When one impact of a neutral 5 eV H atom on F- and NH-containing amorphous Si$_3$N$_4$ after atomic rearrangement (normal incidence, aim point 0.1 Å from the highest-lying Si, line–atom distances 0.69 Å (F, 0.6 Å above top) and 0.10 Å (Si, 0.8 Å below top), 0 K slab, at the peak of the force on the projectile) is calculated with PBEsol on r²SCAN geometries (remark: not checked against measurements; one trajectory, not a mean; a learned potential made the glass), the potential energy referenced to the undisturbed surface and a distant projectile is 3.44 eV.
We ran r²SCAN+rVV10 on r²SCAN geometries on one impact of a neutral 35 eV Ar atom on ML WSe$_2$ (impacting along the normal, in-plane distances 0.51 Å from the uppermost Se and 1.48 Å from W 1.7 Å below the top, at 0 K, when the force on the projectile peaks) (remark: not checked against measurements; one trajectory, not a mean) and found that its potential energy referenced to the undisturbed surface and a distant projectile is 21.25 eV.
When one impact of a neutral 25 eV Ar atom on α-cristobalite SiO2(101) with 4.9 single silanols per nm², after adding 2.5 HCl per nm² (incident along the normal, aimed at a point 0.1 Å from the highest Si atom, on a line that passes 1.16 Å from H 0.5 Å above the top and 0.81 Å from O 0.1 Å below the top, slab at 0 K, at the moment of the greatest force on the projectile) is calculated with HSE06 on r²SCAN geometries (remark: not checked against measurements; one trajectory, not a mean), the potential energy referenced to the undisturbed surface and a distant projectile is 7.07 eV.
When one impact of a neutral 5 eV H atom on F-terminated Si(100)-(2×1) (one F per dimer atom) (0° incidence (along the normal), aimed 0.1 Å from the top Si atom, passing an F 1.5 Å above the top at 0.59 Å and an Si at the top at 0.10 Å, slab temperature 0 K, at the time the force on the projectile peaks) is calculated with PBEsol on r²SCAN geometries (remark: not checked against measurements; one trajectory, not a mean), the potential energy referenced to the undisturbed surface and a distant projectile is 2.98 eV.
When one impact of a neutral 15 eV Ar atom on O-dosed clean W(110), 14.2 O atoms/nm² (incident along the normal, aimed at a point 0.1 Å from the middle of the widest gap between the top atoms, on a line that passes 1.47 Å from O 1.2 Å above the top and 1.59 Å from O 1.2 Å above the top, slab at 0 K, at the moment of the greatest force on the projectile) is calculated with PBEsol on r²SCAN geometries (remark: not checked against measurements; one trajectory, not a mean), the potential energy referenced to the undisturbed surface and a distant projectile is 10.08 eV.
We ran r²SCAN+rVV10 on r²SCAN geometries on one impact of a neutral 50 eV Ar atom on bare Mo(110) (incident along the normal, on a line that passes 0.87 Å from Mo at the top and 0.84 Å from Mo 2.1 Å below the top, slab at 0 K, at the moment of the greatest force on the projectile) (remark: not checked against measurements; one trajectory, not a mean) and found that its potential energy referenced to the undisturbed surface and a distant projectile is 25.00 eV.
When one impact of a neutral 25 eV H atom on bare TiN(100) (incident along the normal, on a line that passes 1.08 Å from N at the top and 1.12 Å from Ti 0.2 Å below the top, slab at 0 K, at the moment of the greatest force on the projectile) is calculated with DFT (r2SCAN) (remark: not checked against measurements; one trajectory, not a mean; leaves out the loss to the electrons, which may be larger), the potential energy referenced to the undisturbed surface and a distant projectile is 19.43 eV.
When one impact of a neutral 50 eV Ar atom on free sheet of graphene (incident along the normal, on a line that passes 1.10 Å from C at the top and 1.11 Å from C at the top, slab at 0 K, at the moment of the greatest force on the projectile) is calculated with DFT (r2SCAN) (remark: not checked against measurements; one trajectory, not a mean), the potential energy referenced to the undisturbed surface and a distant projectile is 20.89 eV.
When one impact of a neutral 25 eV Br atom on bare m-HfO$_2$(-111) surface (perpendicular impact, aimed 0.80 Å laterally from an O atom 1.2 Å beneath the top and 1.59 Å from a Hf atom 1.2 Å beneath the top, 0 K slab, at the instant of greatest force on the projectile) is calculated with RPBE on r²SCAN geometries (remark: not checked against measurements; one trajectory, not a mean), the potential energy referenced to the undisturbed surface and a distant projectile is 11.89 eV.
We ran DFT (r2SCAN) on one impact of a neutral 15 eV Ar atom on pristine (100) facet of MgO (incident along the normal, aimed at a point 0.1 Å from the middle of the widest gap between the top atoms, on a line that passes 1.40 Å from O at the top and 1.45 Å from Mg at the top, slab at 0 K, at the moment of the greatest force on the projectile) (remark: not checked against measurements; one trajectory, not a mean) and found that its potential energy referenced to the undisturbed surface and a distant projectile is 8.15 eV.
When one impact of a neutral 25 eV F atom on bare (111) face of Cu (0 K slab, normal-incidence trajectory whose line lies 0.71 Å and 1.90 Å from two Cu atoms at the top, taken at the projectile's force maximum) is calculated with r²SCAN+rVV10 on r²SCAN geometries (remark: not checked against measurements; one trajectory, not a mean), the potential energy referenced to the undisturbed surface and a distant projectile is 11.08 eV.
When one impact of a neutral 25 eV Ar atom on bare amorphous InGaZnO4 (incident along the normal, on a line that passes 0.86 Å from O 2.0 Å below the top and 1.02 Å from Zn 2.0 Å below the top, slab at 0 K, at the moment of the greatest force on the projectile) is calculated with r²SCAN+rVV10 on r²SCAN geometries (remark: not checked against measurements; one trajectory, not a mean; a learned potential made the glass), the potential energy referenced to the undisturbed surface and a distant projectile is 14.06 eV.